First-principles data

Q: What does DFT-r2SCAN give for Mg at the Ir(111)/β-Si₃N₄(0001) coincidence interface (one solute atom per 1.60 nm², matched at 25:3 surface cells, rotated by 30°, Si3N4 strained by 3.2% and 3.2%) (remark: not checked against measurements; an idealized interface, with no sites tried inside the Si3N4; the fracture surfaces are metastable)?
A: The free-surface segregation energy from a substitutional site in bulk Ir (negative if bound) (solute on the Ir fracture surface) is -0.81 eV.

Task: estimate the DFT-r2SCAN result for In solute at the Σ5(210)[001] STGB in fcc Ir (one solute atom per 0.83 nm²) (remark: not checked against measurements; the fracture surfaces are metastable).
Answer: free-surface segregation energy from a substitutional site in bulk Ir (negative if bound) (solute at its most stable site on either fracture surface) -2.80 eV

Task: estimate the DFT-r2SCAN result for Ni at the coincidence heterointerface of Ir(111) on Si-terminated 3C-SiC(111) (one solute atom per 0.77 nm², matched at 4:3 surface cells, rotated by 30°, SiC strained by 1.9% and 1.9%) (remark: not checked against measurements; an idealized interface, with no sites tried inside the SiC; the conductor would break within itself first).
Answer: free-surface segregation energy from a substitutional site in bulk Ir (negative if bound) (solute on the Ir fracture surface) -0.25 eV

Task: estimate the DFT-r2SCAN result for Si segregated to the coincidence interface between Ir(111) and N-terminated wurtzite AlN(0001̄) (one solute atom per 0.77 nm², matched at 4:3 surface cells, rotated by 30°, AlN strained by 1% and 1%) (remark: not checked against measurements; an idealized interface, with no sites tried inside the AlN; the fracture surfaces are metastable).
Answer: free-surface segregation energy from a substitutional site in bulk Ir (negative if bound) (solute on the Ir fracture surface) -1.61 eV